Within ωB97M-V//ωB97X-D3(BJ), the gas-phase dissociation SnH2Cl⁺ → SnHCl + H⁺ (remark: not checked against measurements) is found to have a dissociation energy at 0 K of 7.23 eV. Within ωB97M-V//ωB97X-D3(BJ), the gas-phase dissociation MeSH⁺ → CH3 + SH⁺ (parent molecule: methanethiol) (remark: not checked against measurements) is found to have a dissociation energy at 0 K of 4.22 eV. the gas-phase dissociation TaCl3(NMe2)⁺ → TaCl2(NMe2)⁺ + Cl was studied in ωB97M-V//ωB97X-D3(BJ) (remark: not checked against measurements), where its dissociation energy at 0 K equals 4.62 eV. gas-phase fragmentation of the Hf(O)H2⁻ anion to H⁻ and neutral Hf(O)H was studied in ωB97M-V//ωB97X-D3(BJ) (remark: not checked against measurements), where its dissociation energy at 0 K equals 3.66 eV. the gas-phase dissociation HfCpH2⁻ → HfH2 + Cp⁻ was studied in ωB97M-V//ωB97X-D3(BJ) (remark: not checked against measurements; a ground state's spin is unsure; spin-contaminated), where its dissociation energy at 0 K equals 3.35 eV. the gas-phase dissociation (SiMe2OMe)2O⁻ (in loosely held pieces) → CH3OSi(CH3)OSi(CH3)2OCH3⁻ + CH3 (parent molecule: 1,3-dimethoxytetramethyldisiloxane) was studied in ωB97M-V//ωB97X-D3(BJ) (remark: not checked against measurements; the ion is at best metastable), where its dissociation energy at 0 K equals 2.35 eV. the gas-phase dissociation HfF4(OMe2)⁺ (in loosely held pieces) → HfF4 + Me2O⁺ was studied in ωB97M-V//ωB97X-D3(BJ) (remark: not checked against measurements), where its dissociation energy at 0 K equals 0.26 eV. the gas-phase dissociation SiCl2I⁻ → SiClI⁻ + Cl was studied in ωB97M-V//ωB97X-D3(BJ) (remark: not checked against measurements), where its dissociation energy at 0 K equals 4.54 eV. the gas-phase dissociation Fe(C2Me2)(CO)3⁻ → Fe(CO)3⁻ + MeC≡CMe (C2Me2: 2-butyne) was studied in ωB97M-V//ωB97X-D3(BJ) (remark: not checked against measurements; the double hybrid and the other functionals disagree; a ground state's spin is unsure), where its dissociation energy at 0 K equals 1.65 eV. Within ωB97M-V//ωB97X-D3(BJ), the gas-phase dissociation HfCpH2⁻ → HfCpH + H⁻ (remark: not checked against measurements; a ground state's spin is unsure; spin-contaminated; a structure keeps a stray imaginary mode) is found to have a dissociation energy at 0 K of 2.72 eV. the gas-phase dissociation OsO2⁺ → OsO⁺ + O was studied in ωB97M-V//ωB97X-D3(BJ) (remark: not checked against measurements; spin-contaminated; a ground state's spin is unsure), where its dissociation energy at 0 K equals 5.24 eV. the gas-phase dissociation SnF3I⁻ → SnF2I + F⁻ was studied in ωB97M-V//ωB97X-D3(BJ) (remark: not checked against measurements), where its dissociation energy at 0 K equals 3.85 eV.